## carborundum (P6_3mc), migration of the vanadium interstitial, 4H, net charge 0, unpaired electrons: 1
r2SCAN results
remark: The lowest form's or the saddle's largest moves, in the smaller cell and then in HSE06, add up to over 0.8 Å, so HSE06's value is less sure
2D migration barrier in the (0 0 1) plane: 2.97 eV
3D migration energy Em (upper bound): 3.57 eV